Computed values

formula & space group & case & functional & remark & result \\
\hline
TiN & Fm-3m & nickel on a titanium site at a coherent twin boundary on (111) passing through the cation plane & PBEsol on r²SCAN geometries & not checked against measurements & segregation energy at the site closest to the fault plane (negative = bound) -0.123 eV; segregation energy to the near-fault site favored by r2SCAN, though not by this method, with negative values indicating binding -0.006 eV \\
BAs & F-43m & Zn on B's site at the coherent twin boundary on (111), a rotation twin, charge -1 & HSE06 on r²SCAN geometries (VASP) & not checked against measurements; uncertain by about 0.005 eV from the potential step across the fault & dopant segregation energy at the site closest to the fault plane, taken from the side of the polar fault with the lower dopant energy, negative values meaning segregation is favored -0.089 eV \\
MnP-type RhSi(011) slab with one Nb-for-Si substitution 2.6 Å from its Si-terminated surface & - & axis convention b < a < c & rev-vdW-DF2 & this method missed its lab check on pure metals; reference state: a whole plane shifted sideways, so it may depend on the slab's size & segregation energy relative to the equivalent site 4.2 Å below the surface (negative if this site is favored) -0.73 eV \\
HfN & Fm-3m & Pd on Hf's site at the coherent twin boundary through the cations on (111) & DFT-r2SCAN & not checked against measurements; the reference site may not be converged; a lower structure may be missing & segregation energy at the site closest to the fault plane (negative = bound) 0.541 eV; segregation energy at the lowest-energy site near the fault (negative = bound) 0.282 eV; change in fault energy per 1% of sites, estimated for a dilute random solid solution 23.3 mJ/m² \\
substitutional Br at the Mo site 1.2 Å below the Si-terminated (10-11) surface of hexagonal MoSi2 & - & relaxed Br position: off-site & BEEF-vdW on rescaled rev-vdW-DF2 geometries & the same calculation in rev-vdW-DF2 missed its lab check on pure metals; metastable, as the impurity lies lower away from the site; reference state: a host atom moved far off its site & segregation energy relative to the equivalent site 4.6 Å below the surface (negative if this site is favored) -5.10 eV \\
SiC & P63mc & substitutional O on the Si site at the (3,1) single Shockley stacking fault on the (0001) plane, 4H polytype, Zhdanov symbol read towards the Si-terminated face, charge state q = 0 & HSE06 on r²SCAN geometries (VASP) & not checked against measurements & E_seg (site nearest the SF plane vs. bulk h site, negative = bound) 0.006 eV; segregation energy E_seg for the most favorable site near the fault (referenced to the hexagonal site in the bulk, negative values indicate attraction) -0.011 eV \\
GaP & F-43m & interstitial He at the coherent twin boundary on (111), a rotation twin, charge 0 & r²SCAN (VASP) & not checked against measurements & ΔE_seg, most favourable site in the fault, negative values favouring segregation -0.226 eV \\
Au & Fm-3m & substitutional Sn solute on the Au site at a coherent (111) twin boundary & PBEsol on rescaled r²SCAN geometries (VASP) & not checked against measurements & segregation energy at the site closest to the fault plane (negative = bound) -0.063 eV \\
Al3Sc & Pm-3m & Cu on Sc's site at the coherent twin boundary on (111), a mirror twin & PBEsol on rescaled r²SCAN geometries (VASP) & not checked against measurements; the reference site may not be converged & segregation energy at the site closest to the fault plane (negative = bound) -0.135 eV; segregation energy at the lowest-energy site near the fault (negative = bound) -0.213 eV \\
CdSe & P63mc & N on Se's site at the I2 stacking fault on (0001), charge -1 & PBEsol on rescaled r²SCAN geometries (VASP) & not checked against measurements; uncertain by about 0.01 eV from the potential step across the fault & dopant segregation energy at the site closest to the fault plane, taken from the side of the polar fault with the lower dopant energy, negative values meaning segregation is favored 0.025 eV; minimum segregation energy over sites near the planar fault, for the side of the polar fault on which the defect has the lower energy, negative if bound to the fault 0.009 eV \\
RuAl & Pm-3m & Nb substituting for Ru at the unstable stacking fault for [001] slip on the (110) plane & PBEsol on r²SCAN geometries & not checked against measurements; the straight path's top, though a path that relaxes sideways is lower & segregation energy at the site closest to the fault plane (negative = bound) -0.293 eV; segregation energy to the near-fault site favored by r2SCAN, though not by this method, with negative values indicating binding -0.115 eV \\
Si & Fd-3m & O on Si's site at the coherent twin boundary on (111), charge 0 & DFT-r2SCAN & not checked against measurements & segregation energy at the site closest to the fault plane (negative = bound) 0.026 eV; segregation energy at the lowest-energy site near the fault (negative = bound) -0.042 eV; change in fault energy per 1% of sites, estimated for a dilute random solid solution -1.0 mJ/m² \\
IrAl & Pm-3m & Cr on Al's site at the antiphase boundary on (110), with a shift of 1/2[1-11], after sliding sideways from the ideal structure & DFT-r2SCAN & not checked against measurements & segregation energy at the site closest to the fault plane (negative = bound) 0.119 eV; segregation energy at the lowest-energy site near the fault (negative = bound) -0.034 eV \\
Hf in place of one N atom in the top plane of the N-terminated ε-TaN(10-11) surface & - & Hf relaxes off the site & rev-vdW-DF2 & this method missed its lab check on pure metals; reference state: metastable, as a structure with a displaced host atom lies over 1 eV lower & segregation energy relative to the equivalent site 4.8 Å below the surface (negative if this site is favored) -7.83 eV \\
Ag & Fm-3m & substitutional Ti solute on the Ag site at a coherent (111) twin boundary & RPBE on r²SCAN geometries & not checked against measurements & segregation energy at the site closest to the fault plane (negative = bound) 0.030 eV; segregation energy at the lowest-energy site near the fault (negative = bound) 0.003 eV \\
Pd_Si in ScSi(010) (Sc-terminated, site depth 2.1 Å) & - & axes c < a < b & rev-vdW-DF2 & this method missed its lab check on pure metals; reference state: run without spin, though it may be magnetic & segregation energy relative to the equivalent site 5.4 Å below the surface (negative if this site is favored) -0.17 eV \\